An O atom (bonded to 2 Si at 1.63 to 1.67 Å with an angle of 135°; 2.4 Å from the defect's centre; 0.4 Å into the Si from the interface) at an O vacancy (charge 0; 1.4 Å into the amorphous SiO2 from the interface) in a stack of SiO2/Si(001) was studied in HSE06 (remark: one small model of the interface), where its intrinsic-atomic-orbital (IAO) charge of O (ground state) equals -0.89 e.
Within HSE06, an O atom (bonded to 1 Si at 1.60 Å and 1 Hf at 1.96 Å with an angle of 131°; 5.5 Å from the defect's centre; 0.6 Å into the amorphous SiO2 from the interface) at interstitial H (charge -1; 0.8 Å into the amorphous SiO2 from the interface) in a stack of monoclinic HfO2(001) on amorphous SiO2 (remark: one small model of the interface) is found to have an intrinsic-atomic-orbital (IAO) charge of O (ground state) of -0.83 e.
Within HSE06, an O atom (bonded to 2 Si at 1.62 to 1.71 Å with an angle of 148°; 1.7 Å from the defect's centre; at the Si/SiO2 interface at the channel's lower face) at a Si dangling bond (backed by two Si and one O) (charge -1; at the Si/SiO2 interface at the channel's lower face) in a stack of HfO2/nitrided SiO2 on Si(001) (remark: one small model of the interface) is found to have an intrinsic-atomic-orbital (IAO) charge of O (ground state) of -0.88 e.